Calculated properties

crystal	space group	system	theory	result
orthorhombic perovskite CaRuO3(100)	-	8.3 Å thick layer	r²SCAN	work function φ 4.35 eV
TaVNb2O10	Pm	-	optB86b-vdW+U	conduction-band effective mass 1.68 m0